DFT results

trigonal KAsSeO<sub>6</sub> (space group P312, trigonal), (11-20) face, t<sub>film</sub> = 9.7 Å by HSE06 -> mean nearest-neighbour distance 1.851 Å, separation of the film's two opposite outermost atomic planes 9.682 Å, shortest nearest-neighbor distance 1.604 Å